DFT results

r2SCAN with HSE06 band edges gives the point defect V_Ag in Ag1 Ga1 Mg2 S4 in I4̄2m, no. 121 (remark: further charges may be stable) an E(-1/0) - E_VBM of 0.57 eV and an E_CBM - E(-1/0) of 2.70 eV.
HSE predicts that Bi on Ba's site in Ba2BiInS5 in Cmc21 (site 4a at 0 0.11 0) has an E(0/+1) - E_VBM of 1.92 eV and an E_CBM - E(0/+1) of 0.35 eV.
HSE gives the point defect Ge_Se in β-GeSe₂ (site 4e at 0.17 0.02 0.19) an E(0/+2) - E_VBM of 0.57 eV, an E_CBM - E(0/+2) of 1.95 eV, an E(-1/0) - E_VBM of 1.80 eV, an E_CBM - E(-1/0) of 0.72 eV, an E(-2/-1) - E_VBM of 1.80 eV and an E_CBM - E(-2/-1) of 0.71 eV.
HSE predicts that the point defect S_Ga in monoclinic Ga₂S₃ in Cc, no. 9 (site 4a at 0 0.07 0) has an E(+2/+3) - E_VBM of 0.09 eV, an E_CBM - E(+2/+3) of 2.85 eV, an E(-1/0) - E_VBM of 0.97 eV, an E_CBM - E(-1/0) of 1.98 eV, an E(-3/-1) - E_VBM of 2.11 eV and an E_CBM - E(-3/-1) of 0.83 eV.